Computed values

Q: What does r2SCAN+D3(BJ) give for Se-site As (As_{Se}) (site 2 of 2) in Se2S (space group P21) (1/24 substitution)?
A: The theoretical widest gap near the Fermi level is 0.736 eV and the theoretical gap between filled and empty levels is 0.698 eV.

Task: estimate the DD-RSH-CAM result for Sn-site Zn (Zn_{Sn}) in rutile SnO2 (1/8 substitution).
Answer: theoretical widest gap near the Fermi level 2.068 eV, theoretical gap between filled and empty levels 0.687 eV, net spin moment of the cell 2 μB and largest spin moment on one atom 0.387 μB
In experiments on undoped SnO2 (P42/mnm), the band gap is 3.6 eV (bulk).